Computed values

- CsCr5Te8 [C2/m, monoclinic]: PBE magnetic moment 0.21 Bohr magnetons per atom
- RbLiOs2O6 [P-31m]: r2SCAN magnetic moment 0.00 Bohr magnetons per atom